First-principles data

Calculations on PtNi₂Te₃SeS₂ (No. 1) with rev-vdW-DF2 yield a density of states within about 0.4 eV of the Fermi level of 0.467 states/eV per atom and an energy of mixing from PtNi2Te3Se3 and PtNi2Te3S3 in the R3 structure of 2.478 meV/atom.